Simulation summary

crystal; symmetry; functional; result
monoclinic RbKCrS₃; C2/c; HSE06; theoretical lowest direct bandgap 1.14 eV
trigonal Bi₂Sn₂Te₅; P-3m1; r²SCAN+rVV10; "bulk-to-shear modulus ratio 1.66; longitudinal wave velocity 2.79 km/s; transverse acoustic velocity 1.61 km/s; average sound velocity 1.79 km/s; Debye temperature θ_D 164 K; κ_L,min 0.32 W/(m·K)"
tetragonal HfTiCu₂Si₄; P4mm; r2SCAN; "number of 5d electrons per hafnium atom in filled states 3.4; Hf 5d-band center vs. E_F (occupied states) -2.61 eV; number of 3d electrons per titanium atom in filled states 3.2; Ti 3d-band center vs. E_F (occupied states) -1.90 eV; number of 3d electrons per copper atom in filled states 9.7; Cu 3d-band center vs. E_F (occupied states) -3.71 eV"
TaMnFeIr; F-43m; r2SCAN; "abs. cross section per particle volume (small sphere in water, 400–700 nm) 9.9 μm²/μm³; abs. cross section per particle volume (small sphere in water, 700–1350 nm) 3.7 μm²/μm³"
tetragonal MgCu₅Ge₂; P4/mmm; r2SCAN; "number of 3d electrons per copper atom in filled states 9.8; Cu 3d-band center vs. E_F (occupied states) -3.64 eV; number of 4s electrons per germanium atom in filled states 1.6; Ge 4s-band center vs. E_F (occupied states) -9.32 eV; number of 4p electrons per germanium atom in filled states 3.7; Ge 4p-band center vs. E_F (occupied states) -4.18 eV"
monoclinic Sr₂IrTaO₆; C2/m; r²SCAN shifted to the HSE06 gap; "b-axis refractive index at 589 nm 2.32; n (λ = 589 nm, E nearly ⊥ bc) 2.32; principal index of refraction at λ = 589 nm with vibration direction 6° from c 2.33"
monoclinic Ba₅Co₅O₁₃Cl; C2/m; r²SCAN+U; μ_0M 0.034 T
monoclinic CsGa₂P₅O₁₆; Pc; r2SCAN; elastic constant C46 -3.0 GPa
Mg4CuAg2; R-3m; r2SCAN; "⟨q_Bader⟩(Mg) 1.49 e; ⟨q_Bader⟩(Cu) -1.33 e; ⟨q_Bader⟩(Ag) -2.32 e"
monoclinic Ca₄AcO(BO₃)₃; Cm; r²SCAN shifted to the HSE06 gap; "principal index of refraction at λ = 589 nm with vibration direction 14° from c 1.71; b-axis refractive index at 589 nm 1.73; real part of the refractive index at 589 nm with the electric field 25° off the a axis 1.75"
Y2ReO5; I4/m; r2SCAN; energy offset between the first and second valence bands 0.00 eV
orthorhombic La₂GaSi₂; Immm; r2SCAN; "interband imaginary permittivity ε″ at 0.5 eV 27; interband imaginary permittivity ε″ at 0.75 eV 31; interband imaginary permittivity ε″ at 1 eV 26; interband imaginary permittivity ε″ at 1.25 eV 24; interband imaginary permittivity ε″ at 1.5 eV 25; interband imaginary permittivity ε″ at 2 eV 24"